{"compound": "P2Se3", "space_group": "P21/c, No. 14", "system": "two-dimensional crystal, 2 layers", "method": "LDA", "CBM depth below vacuum [eV]": 3.62}
{"compound": "Mg2N4SiSn", "space_group": "I-4, No. 82", "system": "neutral interstitial Mg, 32-atom cell", "method": "PBE0@PBE", "remark": "doubtful", "computed maximum gap around the Fermi energy [eV]": 2.164}
{"compound": "SiO2", "system": "(100) film, about 8 Å thick", "method": "PBE", "CBM depth below vacuum [eV]": 4.08}
{"compound": "AgAsBiI(11-20) surface", "space_group": "R3m, No. 160", "system": "10.4 Å film", "method": "HSE06+D3(BJ)", "remark": "doubtful: the cells may differ in a second way, such as a distortion that only some of them made, so their differences needn't come from the stated change", "VBM depth below vacuum [eV]": 5.53}
{"compound": "CuNi2Zn", "space_group": "Fm-3m, No. 225", "method": "MACE-MPA-0 (machine-learned potential)", "volume per atom [Å^3/atom]": 11.8}
{"compound": "Au7CsRb3Sn2", "space_group": "R3m, No. 160", "method": "PET-OMat-S (machine-learned potential)", "volume per atom [Å^3/atom]": 32.1}
{"compound": "Co2Fe(11-20) surface", "space_group": "P-6m2, No. 187", "system": "6.1 Å film", "method": "PBEsol", "total magnetic moment per atom [μB per atom]": 2.03}
{"compound": "Bi2FeO6Ru", "space_group": "R3, No. 146", "system": "Co-for-Ru substitution, 1 in 4", "method": "PBE", "remark": "not the ground state; doubtful", "DOS within ~0.4 eV of E_F [states/eV per atom]": 0.586, "spin polarisation of the electronic states near the Fermi level [%]": -7.64, "total magnetization of the cell [μB]": 18.17}
{"compound": "ordered In0.5Ga0.5N(010) surface", "space_group": "R-3m, No. 166", "system": "4.8 Å film", "method": "r2SCAN", "surface energy per unit area [J/m2]": 1.95}
{"compound": "Li2CrO3", "space_group": "Cc", "method": "LDA", "DOS within ~0.4 eV of E_F [states/eV per atom]": 0.372, "spin polarisation of the electronic states near the Fermi level [%]": 98.14, "largest on-site spin moment [μB]": 1.912}
{"compound": "hcp Cd", "system": "Sn at a substitutional site, under +2% of biaxial strain in the (0001) plane, 1 in 36", "method": "PBE", "substitution energy [eV]": 0.28}
{"compound": "Zr3TaTe8", "space_group": "P2/m", "system": "sheet, 2 layers", "method": "PBE+D3(BJ)", "cleaving energy [J/m2]": 0.62}